TlK₂CsCl₄ [#10], (010) in-plane biaxial strain of +1.5%, no out-of-plane cell relaxation / r²SCAN / hole effective mass (harmonic mean over directions) 1.982 mₑ / median energy of optical transitions 9.431 eV / E_strained − E_unstrained 1.473 meV per atom / mean in-plane stress (negative in compression) 0.596 GPa
Ta₈Sb [#139] / GGA-PBEsol (remark: without LO-TO splitting) / maximum zone-center phonon frequency (no LO-TO splitting) 173 1/cm